Cr3Si-type Nb₃Sb | PET-OMAD-S (machine-learned potential) | compression modulus: 166 GPa